Calculated properties

r2SCAN+rVV10 run on non-crystalline 37.9Bi2O3-62.1PbO (mol%) (remark: a learned potential made the glass; the cells have voids) finished: average Bi Born effective charge Z* = 3.71 e, average O Born effective charge Z* = -2.58 e, average Pb Born effective charge Z* = 2.77 e
r2SCAN+rVV10 run on non-crystalline 41.8La2O3-44HfO2-7.1PbO-7.1TeO2 (mol%) (remark: a learned potential made the glass) finished: average Hf Born effective charge Z* = 4.79 e, average La Born effective charge Z* = 4.15 e, average O Born effective charge Z* = -2.57 e, average Pb Born effective charge Z* = 2.75 e, average Te Born effective charge Z* = 3.71 e
r2SCAN+rVV10 run on non-crystalline 45.6B2O3-30.4MgO-14.4Al2O3-9.6SiO2 (mol%) (remark: a learned potential made the glass) finished: average Al Born effective charge Z* = 2.76 e, average B Born effective charge Z* = 2.15 e, average Mg Born effective charge Z* = 2.05 e, average O Born effective charge Z* = -1.60 e, average Si Born effective charge Z* = 3.15 e
r2SCAN+rVV10 run on non-crystalline 88.9TiO2-11.1Nb2O5 (mol%) (remark: a learned potential made the glass) finished: average Nb Born effective charge Z* = 6.43 e, average O Born effective charge Z* = -2.71 e, average Ti Born effective charge Z* = 5.42 e
r2SCAN+rVV10 run on amorphous Si84Ba6B5Y5 oxynitride with 22% N (remark: a learned potential made the glass) finished: average B Born effective charge Z* = 2.16 e, average Ba Born effective charge Z* = 2.60 e, average N Born effective charge Z* = -2.03 e, average O Born effective charge Z* = -1.75 e, average Si Born effective charge Z* = 3.13 e, average Y Born effective charge Z* = 3.49 e
r2SCAN+rVV10 run on non-crystalline Ga5Ge20Se75 (remark: a learned potential made the glass) finished: average Ga Born effective charge Z* = 2.22 e, average Ge Born effective charge Z* = 2.43 e, average Se Born effective charge Z* = -0.78 e
r2SCAN+rVV10 run on non-crystalline 84.8Ta2O5-5.7Al2O3-9.5ZrO2 (mol%) (remark: a learned potential made the glass) finished: average Al Born effective charge Z* = 3.46 e, average O Born effective charge Z* = -2.45 e, average Ta Born effective charge Z* = 6.11 e, average Zr Born effective charge Z* = 5.68 e
r2SCAN+rVV10 run on non-crystalline 63.2SiO2-21.8GeO2-8.6Nb2O5-6.3Ga2O3 (mol%) (remark: a learned potential made the glass) finished: average Ga Born effective charge Z* = 2.73 e, average Ge Born effective charge Z* = 3.36 e, average Nb Born effective charge Z* = 4.79 e, average O Born effective charge Z* = -1.74 e, average Si Born effective charge Z* = 3.39 e
r2SCAN+rVV10 run on non-crystalline 62Ga2O3·38In2O3 (remark: a learned potential made the glass) finished: average Ga Born effective charge Z* = 2.95 e, average In Born effective charge Z* = 3.26 e, average O Born effective charge Z* = -2.05 e
r2SCAN+rVV10 run on amorphous Zr48Ta29Al18Si5 oxide (remark: a learned potential made the glass) finished: average Al Born effective charge Z* = 3.09 e, average O Born effective charge Z* = -2.35 e, average Si Born effective charge Z* = 3.68 e, average Ta Born effective charge Z* = 5.66 e, average Zr Born effective charge Z* = 5.15 e
r2SCAN+rVV10 run on amorphous In46Sn24Zn20Ga10 oxide (remark: a learned potential made the glass) finished: average Ga Born effective charge Z* = 2.96 e, average In Born effective charge Z* = 3.26 e, average O Born effective charge Z* = -2.10 e, average Sn Born effective charge Z* = 4.00 e, average Zn Born effective charge Z* = 2.12 e
r2SCAN+rVV10 run on amorphous Hf53Sr30Sc17 oxide (remark: a learned potential made the glass) finished: average Hf Born effective charge Z* = 4.73 e, average O Born effective charge Z* = -2.41 e, average Sc Born effective charge Z* = 3.64 e, average Sr Born effective charge Z* = 2.57 e
r2SCAN+rVV10 run on non-crystalline 65.6ZnO-31.8SnO2-2.6Ga2O3 (mol%) (remark: a learned potential made the glass) finished: average Ga Born effective charge Z* = 3.02 e, average O Born effective charge Z* = -2.07 e, average Sn Born effective charge Z* = 3.93 e, average Zn Born effective charge Z* = 2.17 e
r2SCAN+rVV10 run on non-crystalline 83SiO2-11.1Na2O-5.8Al2O3 (mol%) (remark: a learned potential made the glass; the cells have voids) finished: average Al Born effective charge Z* = 2.54 e, average Na Born effective charge Z* = 1.09 e, average O Born effective charge Z* = -1.60 e, average Si Born effective charge Z* = 3.08 e
r2SCAN+rVV10 run on non-crystalline 55.4TiO2-31.6HfO2-13Ta2O5 (mol%) (remark: a learned potential made the glass) finished: average Hf Born effective charge Z* = 5.40 e, average O Born effective charge Z* = -2.55 e, average Ta Born effective charge Z* = 6.23 e, average Ti Born effective charge Z* = 5.03 e
r2SCAN+rVV10 run on non-crystalline 56.2Ta2O5-43.8ZrO2 (mol%) (remark: a learned potential made the glass) finished: average O Born effective charge Z* = -2.54 e, average Ta Born effective charge Z* = 6.22 e, average Zr Born effective charge Z* = 5.40 e
r2SCAN+rVV10 run on non-crystalline 40.8Al2O3-29.6MgO-29.6TiO2 (mol%) (remark: a learned potential made the glass) finished: average Al Born effective charge Z* = 2.86 e, average Mg Born effective charge Z* = 2.11 e, average O Born effective charge Z* = -1.98 e, average Ti Born effective charge Z* = 4.12 e
r2SCAN+rVV10 run on non-crystalline Sb33Ge14Te53 (remark: a learned potential made the glass) finished: average Ge Born effective charge Z* = 2.31 e, average Sb Born effective charge Z* = 2.87 e, average Te Born effective charge Z* = -2.38 e
r2SCAN+rVV10 run on non-crystalline 43.9HfO2-34.1ZrO2-12.2Y2O3-9.8Sc2O3 (mol%) (remark: a learned potential made the glass) finished: average Hf Born effective charge Z* = 4.92 e, average O Born effective charge Z* = -2.50 e, average Sc Born effective charge Z* = 3.77 e, average Y Born effective charge Z* = 3.89 e, average Zr Born effective charge Z* = 5.04 e
r2SCAN+rVV10 run on amorphous Zr51Si35Hf14 oxide (remark: a learned potential made the glass) finished: average Hf Born effective charge Z* = 4.88 e, average O Born effective charge Z* = -2.21 e, average Si Born effective charge Z* = 3.55 e, average Zr Born effective charge Z* = 4.96 e
r2SCAN+rVV10 run on non-crystalline 74.1HfO2-20.1ZrO2-5.8Nb2O5 (mol%) (remark: a learned potential made the glass) finished: average Hf Born effective charge Z* = 5.13 e, average Nb Born effective charge Z* = 5.86 e, average O Born effective charge Z* = -2.54 e, average Zr Born effective charge Z* = 5.19 e
r2SCAN+rVV10 run on non-crystalline 78Al2O3-22Y2O3 (mol%) (remark: a learned potential made the glass) finished: average Al Born effective charge Z* = 2.73 e, average O Born effective charge Z* = -1.94 e, average Y Born effective charge Z* = 3.59 e
r2SCAN+rVV10 run on non-crystalline 60Al2O3-32GeO2-8ZrO2 (mol%) (remark: a learned potential made the glass) finished: average Al Born effective charge Z* = 2.83 e, average Ge Born effective charge Z* = 3.38 e, average O Born effective charge Z* = -1.86 e, average Zr Born effective charge Z* = 4.52 e
r2SCAN+rVV10 run on non-crystalline 90.1ZrO2-4.7Bi2O3-5.2TiO2 (mol%) (remark: a learned potential made the glass) finished: average Bi Born effective charge Z* = 4.44 e, average O Born effective charge Z* = -2.60 e, average Ti Born effective charge Z* = 4.60 e, average Zr Born effective charge Z* = 5.22 e